Calculated properties

tetragonal Na4IrO4 (#87) by r2SCAN → transport spin polarization for the optimal current direction 0.0 %, largest altermagnetic band splitting 0.00 eV, mean altermagnetic spin-splitting energy ⟨ΔE⟩ 0.000 eV
monoclinic Cr2TiO5 (#15) by r2SCAN+U → transport spin polarization for the optimal current direction 0.0 %, largest altermagnetic band splitting 0.00 eV, mean altermagnetic spin-splitting energy ⟨ΔE⟩ 0.000 eV, stabilization energy of the best altermagnetic state over the best non-altermagnetic state -10.9 meV per magnetic atom